Simulation summary

Calculations on Co diffusion along the Σ27 (115)[1-10] symmetric tilt grain boundary in fcc Cu with r2SCAN meta-GGA (remark: this method missed its lab check; may depend on the cell's width) yield an E_m(Co_i) along [55-2], interstitial or interstitialcy of 0.83 eV.